With r2SCAN meta-GGA, we obtain for the complex formed by a N self-interstitial and a Zr substitutional on Al (N(i)–Zr(Al)) in wurtzite AlN (#186) (+1 charge state, slightly distorted from Cs to C1 symmetry) (remark: the structure changed as it relaxed) a bond length N-N (at the defect) of 1.351 Å and a net spin moment of 1 μB.